Calculated properties

ZrSnSe4, sheet | PW91 | electron work function: 6.11 eV
ReSTe, sheet, on the lattice of NbSTe | DFT-PBEsol (remark: doubtful) | electron work function: 3.58 eV
Nb2SeTe3, sheet | PW91 | electron work function: 5.13 eV
TiPbPBr, sheet, on the lattice of ZrPbPBr | hybrid DFT (HSE06) (remark: doubtful: this k-mesh is coarse for a metal) | electron work function: 4.34 eV
InNbS3, sheet, +1.5% biaxial strain in its plane | PBEsol+SOC (remark: doubtful) | electron work function: 4.30 eV
SnSeTe, sheet | hybrid DFT (HSE06) (remark: doubtful: this k-mesh is coarse for a metal) | electron work function: 5.27 eV
GeSb2Se4, sheet, +1.2% biaxial strain in its plane | rev-vdW-DF2 (remark: doubtful) | electron work function: 5.15 eV
TiSe2 (titanium diselenide), sheet, -1.2% biaxial strain in its plane | PW91 | electron work function: 5.38 eV
VMoSeTe3, sheet | WC (remark: doubtful) | electron work function: 5.07 eV
IrO2, sheet, +1% biaxial strain in its plane | vdW-DF | electron work function: 6.81 eV
ordered ZrPCl0.5Br0.5, sheet, -2% biaxial strain in its plane | AM05 (remark: doubtful) | electron work function: 3.77 eV
ordered NbS1.5Se0.5, sheet | DFT (r2SCAN) | electron work function: 6.03 eV
Hf3SSe3Te2, sheet | DFT-PBEsol | electron work function: 4.86 eV
NbTeSe, sheet | DFT-PBEsol | electron work function: 4.74 eV
HfTaSe4, sheet, -2% biaxial strain in its plane | DFT (LDA) | electron work function: 5.11 eV
Sc4COCl4, sheet, +0.75% biaxial strain in its plane | DFT-PBEsol | electron work function: 4.35 eV
NbZrS2Te2, sheet | DFT (LDA) | electron work function: 5.04 eV
TiSnS4, sheet | DFT (LDA) (remark: doubtful) | electron work function: 6.56 eV
PbGeS2Se2, sheet | hybrid DFT (HSE06) (remark: doubtful: this k-mesh is coarse for a metal) | electron work function: 5.75 eV
NiCrS2Br2, sheet | DFT (r2SCAN) | electron work function: 5.73 eV
CuO (cupric oxide), sheet | DFT-PBEsol | electron work function: 4.99 eV
Hf2ZrTaSe8, sheet, +1% uniaxial strain in its plane, at right angles to a shortest lattice vector, other dimensions held | WC | electron work function: 5.14 eV
Ge2P2Te, sheet, -2.4% biaxial strain in its plane | DFT-PBEsol | electron work function: 4.93 eV
MnHfPTe2, sheet | RPBE | electron work function: 4.73 eV